First-principles data

| Formula | Case | Functional | Remark | ΔE_seg of the lowest-energy segregation site vs. the most stable bulk Ir site (negative = favourable) [eV] |
|---|---|---|---|---|
| Zn at the Σ5 (210)[001] symmetric tilt grain boundary in fcc Ir | 1.21 solute atoms per nm² | PBEsol | the same calculation in r2SCAN missed its lab check | -0.44 |